Task: estimate the r2SCAN-L result for orthorhombic AgPtIr2Mo4 in Pmm2, no. 25.
Answer: DOS near EF (about ±0.2 eV) 0.586 states/eV per atom